When Mo(NH$_{3}$)Br$_{4}$/β-Mo$_{2}$N(001) (mixed Mo/N termination) is calculated with rev-vdW-DF2, the shortest Mo(adsorbate)–Mo(surface) bond length is 2.92 Å, the closest Br(ads)–Mo(surf) contact is 2.61 Å, the d$_{max}$(Mo-Br) within the adsorbate is 2.64 Å, the d_Mo–N of the adsorbed species is 2.28 Å and the d_N–H of the adsorbed species is 1.02 Å.
We ran detailed balance with unit sticking on rev-vdW-DF2 on Sc(Me-amd)Cp2 adsorbed on Al/Sc-terminated Al3Sc(111) (Me-amd: N,N'-dimethylacetamidinate) (remark: this method missed its lab check on binding energies) and found that its log10(k$_{des}$/s⁻¹) at 200 °C is 6.7, its log10(k$_{des}$/s⁻¹) at 300 °C is 8.8 and its log10(k$_{des}$/s⁻¹) at 400 °C is 10.3.
We ran transition-state theory on r²SCAN+rVV10 on the reaction Si-O + NH3 → Si-NH2 + H-O of one molecule with one Si-O bond in non-crystalline Si$_{2}$N$_{2}$O (at one 1.63 Å bond picked for a low transition state, with the attacked Si bonded to 3 O and 1 N, and the leaving O to 2 Si at an angle of 122° to the bond) (remark: not checked against measurements; a learned potential made the glass; may be several orders of magnitude too high; the attacked bond doesn't fully break; no tunnelling or back reaction) and found that its log₁₀ of the elementary-step rate constant in s⁻¹ once the molecule has reached the bond, at 25 °C is -9.4 and its reaction rate per bond at 25 °C in equilibrium with a gas reservoir at 1 bar (log10 of the value in s⁻¹) is -9.4.
We ran PBE0-D3(BJ)//ωB97X-D3(BJ) on gaseous Ir(OH) (name: hydroxoiridium) (remark: not checked against measurements; not a one-electron transition, so may not be a spectrum's first strong band) and found that its vertical ionisation energy (VIE) is 8.69 eV and its vertical electron affinity is 1.26 eV.
When the gas-phase dissociative electron attachment e⁻ + CH2Ph → C7H6⁻ (SMILES [CH]c1ccccc1) + H (parent molecule: benzyl radical) is calculated with ωB97M-V//ωB97X-D3(BJ) (remark: not checked against measurements), the thermochemical onset at 0 K is 3.52 eV.
When a free-standing (010) film of 6 cation layers cut from antipolar orthorhombic (Pbca) HfO2 (indexed on a 10.0 × 5.2 × 5.0 Å cell, in-plane lattice relaxed, with areas as cut, bare) is calculated with r²SCAN+rVV10 (remark: this method missed its lab check), the cation interlayer relaxation Δd_1,2 vs. bulk (counted from the surface inward, top and bottom averaged) is -4.7 %, the cation interlayer relaxation Δd_2,3 vs. bulk (counted from the surface inward, top and bottom averaged) is -0.1 % and the cation interlayer relaxation Δd_3,4 vs. bulk (counted from the surface inward, top and bottom averaged) is -0.4 %.
We ran transition-state theory on r²SCAN+rVV10 on HfCl4 adsorbed on Ru(0001)-(2×2)-O (0.25 ML, hcp sites) (1.01 nm² cell, gas at 10 Pa) (remark: not checked against measurements) and found that its base-10 logarithm of the equilibrium fractional coverage of the intact adsorbate at 250 °C, without reactions is 0.0.
We ran HSE06 on r²SCAN geometries on an interstitial Sb impurity in hydrogenated silicon nitride dielectric (amorphous SiN:H, [H] = 20 at.%) (charge +3, Fermi level at mid-gap, mean over cells' lowest sites) (remark: not checked against measurements; the glass is a bond-switching model; the guest binds to a flaw of the glass in some cells) and found that its insertion energy relative to an isolated Sb atom is 2.79 eV.
We ran HISS on oxygen vacancy in amorphous Ga–Zn–O (Ga:Zn = 1:2) (156-atom sample no. 3) (remark: a learned potential made the glass; not checked against measurements) and found that its E$_{C}$ − ε(+2/0) with each charge state at its lowest-energy site is 0.61 eV.
When B substituting for Si at the (011) twin boundary in MnP-type NiSi (1.51 solute atoms per nm²) is calculated with r²SCAN (remark: not checked against measurements), the most-stable-site segregation energy, bulk NiSi same-site reference, negative when bound is -0.19 eV.
We ran transition-state theory on ωB97M(2)//PBE0-D3(BJ) on the gas-phase reaction Zr(MeCp)(NMe2)3 → Zr(MeCp)H(NMe2)2 + MeN=CH2 (remark: not checked against measurements; the saddle lies below the separated products) and found that its lg(k∞/s⁻¹) at T = 200 °C is -7.9, its lg(k∞/s⁻¹) at T = 300 °C is -4.3 and its lg(k∞/s⁻¹) at T = 400 °C is -1.8.
We ran HSE06 on r²SCAN geometries on an O atom (bonded to 3 In at 2.05 to 2.12 Å) in amorphous In2O3 (defect-free, quenched sample 2) (remark: such values missed their lab check; a learned potential made the glass) and found that its C_Q(¹⁷O) is 5.51 MHz.
When the point defect Ti$_\text{Cd}$ in hexagonal CdS (with the pure elements as reservoirs) is calculated with r²SCAN+rVV10 with HSE06 band edges (remark: not checked against measurements), the defect formation energy with E$_{F}$ halfway between the VBM and CBM is -1.35 eV and the defect charge state q (E$_{F}$ at midgap) is 2 e.
We ran HSE06 on r²SCAN geometries on a Zn atom (bonded to 4 O; 3.47 Å from the defect) at an O vacancy (charge +2; the missing O was bonded to 2 In, 1 Ga and 1 Zn; nearest metals In at 2.4 Å, In at 2.5 Å, Zn at 2.6 Å, Ga at 2.8 Å and Zn at 2.9 Å) in amorphous In-Ga-Zn-O (In:Ga:Zn = 2:1:3) (remark: such values missed their lab check; a learned potential made the glass) and found that its ⁶⁷Zn NQCC (C_Q) is -9.3 MHz.
When the point defect O$_\text{i}$ in Al$_{7}$BN$_{8}$ (Cm, No. 8) (an ordered alloy) is calculated with DD-RSH-CAM (remark: a lower state may be missing; the guest may have taken a host atom's site; this method missed its lab check on levels), the 300 K emission peak width (FWHM) for capture of a CBM electron by the +1 charge state is 0.87 eV.
We ran r²SCAN on Pmmn Cu3Al(100) with one adsorbed Cl atom per cell (92 Å² surface cell, with the a axis shorter than b) and found that its average interfacial Al-Cl bond length (added atoms to substrate) is 2.33 Å and its average interfacial Cu-Cl bond length (added atoms to substrate) is 2.45 Å.
We ran ωB97M-V without VV10//ωB97X-D3(BJ) on gaseous GaMe2(Me-amd) (name: (N,N'-dimethylacetamidinato)dimethylgallium) and found that its net dipole moment is 2.98 D.
We ran rev-vdW-DF2 on Y_N in free-standing monolayer h-BN (remark: the electrons may not be bound; the same atoms are lower as another defect; the conduction band edge is a weakly bound state; such values missed their lab check) and found that its (0/-1) CTL below the CBM is 0.72 eV.
When the gas-phase ion-pair formation e⁻ + Ti(MeCp)Br3 → TiBr3⁻ + MeCp⁺ + e⁻ is calculated with PBE0-D3(BJ)//ωB97X-D3(BJ) (remark: not checked against measurements; a ground state's spin is unsure), the thermochemical onset at 0 K is 8.81 eV.
When the complexation of aqueous Ti(OH)$_{4}$(H$_{2}$O)$_{2}$ by C$_{4}$H$_{4}$O$_{4}$ to form TiO(C$_{4}$H$_{2}$O$_{4}$)(H$_{2}$O)$_{3}$ plus 2 H$_{2}$O (ligand, in any protonation state: maleate) is calculated with r²SCAN-D4/SMD//B3LYP-D4 with no outer waters (remark: not checked against measurements, and ωB97M-V/SMD's mean absolute error on binding constants is 8.1 log units), the common logarithm of the reaction equilibrium constant at 25 °C is 5.5.
We ran DD-r²SCAN on the point defect S$_\text{Si}$ in c-Si (in its lowest form at each charge) and found that its relaxation volume ΔV$_{rel}$ of the +2 charge state, Fermi energy at the valence band edge is 0.1 Å³, its relaxation volume of the defect with charge +2, electron chemical potential at the CBM is -5.3 Å³, its dE_f/dε_∥ ((001) biaxial strain, tension positive, charge state +2, E$_{F}$ = E$_{VBM}$) is -1 meV/% and its formation energy change per unit tensile strain under [110] uniaxial stress, q = +2, E$_{F}$ at the valence band maximum is 0 meV/%.
We ran ωB97M-V//ωB97X-D3(BJ) on dissociative ionization of gaseous CoH(CO)$_{2}$ by electron impact to give CoH(CO) + CO⁺ + 2 e⁻ (remark: not checked against measurements) and found that its thermochemical onset at 0 K is 14.99 eV.
We ran r²SCAN on a Zn atom (bonded to 4 O; 3.95 Å from the defect) at an O vacancy holding one H (charge +1; as H on metal; the missing O was bonded to 2 Ga and 1 Zn; nearest metals Zn at 2.2 Å, Ga at 2.2 Å, Ga at 2.4 Å, Zn at 2.8 Å and Ga at 3.2 Å) in amorphous InGaZnO4 (remark: such values missed their lab check; a learned potential made the glass) and found that its ⁶⁷Zn NQCC (C_Q) is -23.8 MHz and its electric field gradient asymmetry parameter is 0.74.
We ran a collision-limit estimate on PBE0-D3(BJ) on the gas-phase reaction Cu(EtCp) → Cu + EtCp (remark: not checked against measurements) and found that its log10 of the upper-bound first-order rate constant (s⁻¹) in the high-pressure limit at 200 °C is -5.1, its log10 of the upper-bound first-order rate constant (s⁻¹) in the high-pressure limit at 300 °C is -1.3 and its log10 of the upper-bound first-order rate constant (s⁻¹) in the high-pressure limit at 400 °C is 1.3.
We ran HSE06 on wurtzite AlN with Ga on 50% of the cation sites (stress-free, one quasi-random Al24Ga24N48 cell) and found that its static dielectric constant perpendicular to c at fixed strain is 8.48 and its static dielectric tensor component ε$_{33}$ at fixed strain is 9.62.
When atomic H adsorbed on β-Si3N4(0001) with 6.0 F and 6.0 NH per nm² (coverage 0.67 per nm²) is calculated with r²SCAN+rVV10, the shortest adsorbate-surface H···H contact (non-bonded) is 2.27 Å.
When TiO$_{2}$ in the rutile structure with Mg on 1 of the Ti sites and 1 O site left vacant in 8 formula units (lowest arrangement found, stress-free, space group Cm, the ideal rutile cell's axes a ≤ b) is calculated with LDA (remark: not checked against measurements; the cell is polar, so this may be a frozen ferroelectric's response; undoped rutile TiO2 comes out much too soft; includes local shifts around the defects), the polarization P from ionic displacements and formal charges is 15.5 μC cm⁻².
We ran rev-vdW-DF2 on substitutional Al on one Si site 4.5 Å below the Si-terminated IrSi(011) surface (axes b < a < c) and found that its vertical position of Al above the clean surface's outermost atoms is -4.49 Å, its Al displacement from the ideal lattice site is 0.03 Å, its shortest Al–Ir distance is 2.47 Å, its shortest Al–Si distance is 2.72 Å, its Bader charge of the aluminum atom is 2.02 e and its maximum displacement of the host atoms is 0.10 Å.
When an O atom (bonded to 3 In and 1 Zn at 2.01 to 2.21 Å) in amorphous In-Ga-Zn-O (In:Ga:Zn = 1:1:4) (defect-free, quenched sample 4) is calculated with HSE06 on r²SCAN geometries (remark: such values missed their lab check; a learned potential made the glass), the C_Q(¹⁷O) is 1.71 MHz.
We ran HISS + one-dimensional multiphonon theory with HSE06 coupling on Au on In's site in zinc-blende InP (F-43m) (net spin 2 μB at charge 0 and 1 μB at charge -1) (remark: the spin is unsure; from an extrapolated curve; other routes probably dominate; such values missed their lab check badly, and real capture can be far faster) and found that its hole capture cross-section σ$_{p}$ at 300 K via direct multiphonon emission, defect charge q = -1 before capture is 1.2e-16 cm².
When interstitial Al in Al3Ni (Pnma) is calculated with PBEsol + transition-state theory with r²SCAN vibrations (remark: the same calculation in r2SCAN missed its lab check on diffusion in compounds; its lowest form is Al on Ni's site plus Ni interstitial), the log10(D$_{defect}$,a / cm² s⁻¹) at 300 °C is -7.6.
We ran r²SCAN on an O atom (bonded to 2 In and 2 Zn; 3.17 Å from the defect) at an O vacancy (charge 0; the missing O was bonded to 1 In, 2 Ga and 1 Zn; nearest metals Ga at 1.6 Å, In at 1.6 Å, Zn at 1.9 Å, Ga at 3.2 Å and Ga at 3.2 Å) in amorphous In-Ga-Zn-O (In:Ga:Zn = 1:2:1) (remark: such values missed their lab check; a learned potential made the glass; includes a lasting rearrangement of the glass) and found that its C_Q(¹⁷O) is -2.60 MHz and its electric field gradient asymmetry parameter is 0.77.